First-principles data

[LDA (VWN)] AgAs2 in Pnnm: density of states within about 0.2 eV of the Fermi energy = 0.265 states/eV per atom
[LDA] YbSnWO6 in P4mm, no. 99, at 6 GPa: V/N = 12.7 Å³ per atom
[GFN1-xTB (tight binding)] ordered Sn0.5Ge0.5 in C2/m, no. 12, +4.5% biaxial strain in the (010) plane, other dimensions held: lowest ω_opt(Γ) (< 0 if imaginary) = 37.76 1/cm
[r²SCAN+D4] In2GaAsSb2 in P3m1, no. 156: V/N = 30.5 Å³ per atom